formula, case, theory, mean As–O_carboxyl distance [Å], average arsenic–oxo bond length [Å], average As–OH bond length [Å], count of donated hydrogen bonds to outer-sphere water, count of accepted hydrogen bonds from outer-sphere water
aqueous [AsO(C2H3O2)2(OH)2]⁻, "trigonal bipyramidal, singlet, ligand bound by 2 carboxyl O; ligand, in any protonation state: acetate", B3LYP-D4/C-PCM with 12 explicit outer waters, 1.958, 1.666, 1.746, 0.00, 6